Calculated properties

We ran ωB97M-V//ωB97X-D3(BJ) on gaseous OsF (name: osmium monofluoride) and found that its ground state multiplicity M is 4.
We ran ωB97M-V//ωB97X-D3(BJ) on gaseous Co(SiCl3) (name: (trichlorosilyl)cobalt) and found that its ground state multiplicity M is 3.
When gaseous MoH5 is calculated with ωB97M-V//PBE0-D3(BJ), the electronic ground-state spin multiplicity is 2.
When gaseous Fe(C6H6)(chd) (chd: 1,3-cyclohexadiene) is calculated with ωB97M-V//PBE0-D3(BJ), the electronic ground-state spin multiplicity is 1.
We ran ωB97M-V//PBE0-D3(BJ) on gaseous Co(acnac)2 (acnac: 4-methylamino-3-penten-2-onato) (remark: a ground state's spin is unsure) and found that its electronic ground-state spin multiplicity is 4.
We ran ωB97M-V//ωB97X-D3(BJ) on gaseous Fe(C4H6)(CO)⁻ (anion of: (butadiene)(carbonyl)iron) and found that its ground state multiplicity M is 4.
When gaseous TeI is calculated with ωB97M-V//PBE0-D3(BJ) (remark: spin-orbit coupling is treated only roughly), the electronic ground-state spin multiplicity is 2.
When gaseous CoCl2(NH3) (name: amminedichlorocobalt) is calculated with ωB97M-V//ωB97X-D3(BJ), the ground state multiplicity M is 4.
When gaseous SbMe⁻ (anion of: methylantimony) is calculated with ωB97M-V//ωB97X-D3(BJ), the ground state multiplicity M is 2.
We ran ωB97M-V//ωB97X-D3(BJ) on gaseous ReO(NH2)⁻ (anion of: amidooxorhenium) (remark: a ground state's spin is unsure) and found that its ground state multiplicity M is 2.
We ran ωB97M-V//ωB97X-D3(BJ) on gaseous V(vinyl)Cl3⁺ (rearranged, cation of: trichloro(vinyl)vanadium) and found that its ground state multiplicity M is 3.
We ran ωB97M-V//ωB97X-D3(BJ) on gaseous Cu(vtms)⁻ (in loosely held pieces, anion of: (vinyltrimethylsilane)copper) and found that its ground state multiplicity M is 1.
When gaseous B(SH)2⁻ (anion of: bis(sulfanyl)boron) is calculated with ωB97M-V//ωB97X-D3(BJ), the ground state multiplicity M is 1.
We ran ωB97M-V//ωB97X-D3(BJ) on gaseous Pd(hfac)⁺ (cation of: (hexafluoroacetylacetonato)palladium) and found that its ground state multiplicity M is 1.
When gaseous W(CO)3⁺ (cation of: tricarbonyltungsten) is calculated with ωB97M-V//ωB97X-D3(BJ), the ground state multiplicity M is 2.
When gaseous Ni(OMe)⁻ (anion of: methoxonickel) is calculated with ωB97M-V//ωB97X-D3(BJ) (remark: a ground state's spin is unsure; an electronic state is unsure), the ground state multiplicity M is 3.